r2SCAN+rVV10 run on MoAgCuTe4 [P222] finished: enthalpy of mixing ΔH_mix from the P-42m end members Cu2MoTe4 and Ag2MoTe4 = -1.673 meV/atom
SG4 run on Mo2Ag3CuTe8 [F222] (remark: doubtful: it includes the strain energy of another functional's geometry) finished: enthalpy of mixing ΔH_mix from the P-42m end members Cu2MoTe4 and Ag2MoTe4 = 0.045 meV/atom